According to HSE06@PBE, a (100)-oriented anatase-type tin(IV) oxide surface (film thickness 6.0 Å) has a computed electronic band gap of 3.0 eV. In the lab, SnO2 (phase not stated) shows a band gap of 3.5 eV (approximate value, undoped n-type).

According to DFT (PBEsol), substitutional chlorine on the oxygen site (ClO) in scheelite-type lead tungsten oxide (1 in every 16 substituted) has a ΔE_sub of 3.0 eV.